First-principles data

- CO (carbon monoxide) in Pnma, #62: r2SCAN+D3(BJ) volume 20 A^3/atom
- SnPtS2Se2 in Pm, #6, on the lattice of TiPtS2Se2: rev-vdW-DF2 hole conductivity effective mass (directional harmonic mean) 0.454 m_0